Calculated properties

Formula; System; Theory; Remark; Number of mobile holes per impurity atom
AlSb (F-43m) with C on 6.25% of the Sb sites (1.1×10²¹ cm⁻³); periodic array of neutral dopants, at the undoped r2SCAN+rVV10 lattice, no spin-orbit coupling; LAK on r²SCAN geometries; not checked against measurements; 1
GaAlAs2 (P-4m2) with C on 3.12% of the As sites (6.8×10²⁰ cm⁻³); ordered alloy, periodic array of neutral dopants, at the undoped r2SCAN lattice, no spin-orbit coupling; LAK on r²SCAN geometries; not checked against measurements; 1